hybrid DFT (HSE06) predicts that Ru_i in alpha-aluminum oxide (charge +1, spin 1/2, about Ci symmetry, nucleus: Ru with 6 O at 2.08 to 2.23 Å and 2 Al at 2.23 to 2.24 Å, part of the defect and with the most spin) (remark: not checked against measurements; the sign means little, as η is near 1) has a ¹⁰¹Ru quadrupole coupling constant CQ of -121 MHz and an asymmetry parameter η of 1.